First-principles data

alpha-quartz silicon(IV) oxide (P3221, No. 154), B–Na defect pair (B_Si–Na_i), charge 0, C1 symmetry, local vibrational mode: the highest of 3, mostly of atoms other than the defect's B, in a phonon gap / PBEsol at r2SCAN's lattice (remark: its lab check passed, but had no case like this) / wave number within the harmonic approximation 971 cm^-1